Computed values

| compound | symmetry | case | functional | remark | result |
|---|---|---|---|---|---|
| (101) surface of α-cristobalite SiO$_2$ with 4.9 Q³ silanols/nm² | - | band of the bend of OH bonded to Hf and Si (mixed with the Si-O stretch of OH bonded to Si; bend of OH bonded to Si; the higher in wavenumber of 2 such; 2 modes per cell) at the reacting site before the step Hf-O-H* + GaMe3 → Hf-O-GaMe2* + CH4 (earlier: HfCl4 binds at O-H and loses Cl as HCl, then H2O replaces the grafted group's Cl with OH, releasing HCl (three times)), in-plane cell area of 1.6 nm² | r2SCAN+rVV10 | such values missed their lab check in r2SCAN+rVV10 | harmonic wavenumber of the band's lowest mode 996 cm-1; harmonic wavenumber of the band's highest mode 1015 cm-1; harmonic wavenumber (as seen by a field normal to the surface) 996 cm-1; harmonic wavenumber (as seen by a field parallel to the surface) 1005 cm-1 |
| monoclinic hafnium dioxide | #14 | nearest-neighbor Zr$_\text{Hf}$–Va$_\text{O}$ pair, charge -1, spin 1/2, on the O site with 4 Hf at a mean 2.20 Å, about C1 symmetry, nucleus: O with 2 Hf at 2.00 to 2.08 Å and 1 Zr at 2.12 Å, 2.12 Å from the atom with the most spin | HSE06 | - | isotropic ¹⁷O hyperfine coupling a -0.77 MHz; axial ¹⁷O hyperfine coupling b (A∥ = a + 2b) -3.36 MHz; quadrupole coupling eQVzz/h of ¹⁷O 0.97 MHz; field-gradient asymmetry η 0.29; net spin on the atom (in its Voronoi cell) 0.051 electrons; net p spin on the atom (in its PAW sphere) 0.010 electrons |